| Crystal | Space group | Method | Remark | Alloy formation enthalpy from the I4/mmm parent compounds RhPd₈ and RhAu₈ [meV/atom] |
|---|---|---|---|---|
| RhPd5Au3 | Imm2 | MS-PBEl | doubtful: it includes the strain energy of another functional's geometry | -33.94 |
| RhPd3Au5 | Imm2 | MS-PBEl | doubtful: it includes the strain energy of another functional's geometry | -52.17 |